Calculated properties

| compound | space group | case | method | remark | result |
|---|---|---|---|---|---|
| orthorhombic VWSi4 | Cmmm | - | r2SCAN | - | mean density of states in a window of roughly ±0.2 eV centred on E_F 0.303 states/eV per atom |
| RuPt | P-6m2 | - | PBEsol | - | mean density of states in a window of roughly ±0.2 eV centred on E_F 1.349 states/eV per atom; average v_F 3.672 10⁵ m/s |
| tetragonal HfZr2N3 | I4/mmm | (110)-oriented surface, 4.6 Å thick layer | r2SCAN | - | mean density of states in a window of roughly ±0.2 eV centred on E_F 0.454 states/eV per atom |
| indium | - | thin film exposing the (100) face, roughly 8 Å in thickness, outermost In sites occupied by Ag | PBE | doubtful | mean density of states in a window of roughly ±0.2 eV centred on E_F 0.494 states/eV per atom |